According to r2SCAN, an O atom (neighbours In at 2.08 Å (which has 4 O), In at 2.18 Å (5 O), In at 2.28 Å (6 O), In at 2.33 Å (5 O); 2.65 Å from the defect) at an O vacancy (charge +2; the missing O was bonded to 3 In and 1 Ga; nearest metals In at 1.7 Å, Ga at 2.5 Å, In at 2.5 Å, In at 2.6 Å and Zn at 3.0 Å) in amorphous InGaZnO4 of low density (5.53 g/cm³) (remark: such values missed their lab check; a learned potential made the glass; includes a lasting rearrangement of the glass) has a quadrupole coupling C_Q of ¹⁷O of -2.74 MHz and a field-gradient asymmetry η of 0.60.